Computed values

Within DFT-r2SCAN, Sr2YSbO6 [#14] is found to have a density of 5.69 g/cm^3, a ΔE vs. competing phases of -72 meV per atom and an energy of cohesion of 5.67 eV atom⁻¹.
Zn5Se4S [R3m] was studied in DFT-r2SCAN, where its density equals 5.07 g/cm^3, its ΔE vs. competing phases equals 8 meV per atom and its energy of cohesion equals 2.91 eV atom⁻¹.
Within DFT-r2SCAN, Ti3O4 (titanium oxide) [#139] is found to have a density of 4.97 g/cm^3, a ΔE vs. competing phases of 40 meV per atom, an energy of cohesion of 6.65 eV atom⁻¹ and a Fermi-level density of states of 0.30 per eV per atom.
Zn8TeSe7 [#216] was studied in DFT-r2SCAN, where its density equals 5.33 g/cm^3, its ΔE vs. competing phases equals 13 meV per atom and its energy of cohesion equals 2.79 eV atom⁻¹.